Computed values

When gaseous Si(NEtMe)(OMe)3 (name: (ethylmethylamino)trimethoxysilane) is calculated with G0W0@ωB97X-D3(BJ)//ωB97X-D3(BJ), the binding energy of occupied level 7 (counted from the highest, with levels of like energy grouped) is 12.4 eV, the binding energy of occupied level 8 (counted from the highest, with levels of like energy grouped) is 12.8 eV, the binding energy of occupied level 9 (counted from the highest, with levels of like energy grouped) is 13.2 eV, the binding energy of occupied level 10 (counted from the highest, with levels of like energy grouped) is 13.8 eV, the binding energy of occupied level 11 (counted from the highest, with levels of like energy grouped) is 14.0 eV and the binding energy of occupied level 12 (counted from the highest, with levels of like energy grouped) is 14.9 eV.